Computed values

According to r2SCAN, Pt₃Ru₄Ni₂ in C2/m, monoclinic has a mean imaginary part of the interband dielectric function from 800 to 2500 nm of 121.
At the r2SCAN level, PdNiHf in Amm2, orthorhombic shows a mean imaginary part of the interband dielectric function from 800 to 2500 nm of 26.